| Formula | Space group | Case | Method | Remark | Result | experiment |
|---|---|---|---|---|---|---|
| orthorhombic Pt₄Ti₄Ge₃Si | Amm2 | - | DFT-HSE06 | - | calculated widest gap near the Fermi level 1.672 eV; calculated gap between filled and empty levels 1.672 eV | - |
| zinc-blende BP | - | neutral boron vacancy, 54 atoms/cell | HSE03 | doubtful: the moment doesn't fit the electron count, so bands are partly filled on this k-mesh | calculated widest gap near the Fermi level 0.625 eV; calculated gap between filled and empty levels 0.000 eV; net spin moment of the cell 1.25 μB; largest spin moment on one atom 0.123 μB | undoped BP (zinc blende, F-43m): band gap 2.0 eV |
| trigonal Zn₂CdMgO₄ | P3m1 | neutral magnesium-on-zinc antisite (site 2 of 2), 32 atoms/cell | DFT (LDA) | - | calculated widest gap near the Fermi level 0.539 eV; calculated gap between filled and empty levels 0.539 eV | - |
| tetragonal GeSi₅N₈ | I4̄ | carbon-on-nitrogen substitution (next to 1 Ge and 2 Si), 1-in-16 replacement | HSE06@PBE | doubtful | calculated widest gap near the Fermi level 2.271 eV | - |
| hexagonal SnC | P6₃mc | vanadium-on-tin substitution (site 2 of 2), 25% V-doped, under +0.8% (0001) epitaxial strain | PBEsol0 | - | calculated widest gap near the Fermi level 0.220 eV; calculated gap between filled and empty levels 0.000 eV; net spin moment of the cell 1 μB; largest spin moment on one atom 0.946 μB | - |
| tetragonal SiGe | I4̄m2 | -0.8% biaxial strain in the (001) plane | HSE06@PBE | - | calculated widest gap near the Fermi level 0.945 eV; calculated gap between filled and empty levels 0.945 eV | Si0.5Ge0.5 (alloy, amorphous): optical gap 1.43 eV (film, hydrogenated a-Si,Ge:H, about 50 at.% Ge, magnetron sputtered, Tauc plot) |
| rhombohedral CrF₃ | R3̄c | zinc-on-chromium substitution, 1-in-8 replacement | DFT-PBEsol | - | calculated widest gap near the Fermi level 1.025 eV; calculated gap between filled and empty levels 0.000 eV | - |
| corderoite (Hg₃S₂Cl₂) | - | selenium-on-chlorine substitution, doped with 25% selenium | r2SCANh | - | calculated widest gap near the Fermi level 1.314 eV; calculated gap between filled and empty levels 0.000 eV; net spin moment of the cell 1 μB; largest spin moment on one atom 0.423 μB | undoped Hg3S2Cl2 (I213): band gap 2.56 eV (indirect) |
| Zn2SeTe | P3m1 | neutral Te vacancy, 36-atom cell | DFT (LDA) | - | calculated widest gap near the Fermi level 0.875 eV; calculated gap between filled and empty levels 0.875 eV | undoped ZnSe0.5Te0.5 (alloy, F-43m): band gap 2.3 eV |
| triclinic AlIn₆As₇ | P1 | - | HSEsol | - | calculated widest gap near the Fermi level 0.585 eV; calculated gap between filled and empty levels 0.585 eV | - |
| francisite (BiCu₃Se₂O₈Cl) | - | neutral copper vacancy (site 1 of 2), 30 atoms/cell | HSEsol | doubtful | calculated widest gap near the Fermi level 1.325 eV | - |
| monoclinic SiSe₂ | C2/c | - | r2SCAN+D3(BJ) | - | calculated widest gap near the Fermi level 2.053 eV; calculated gap between filled and empty levels 2.053 eV | SiSe2 (phase not stated): band gap 2.4 eV |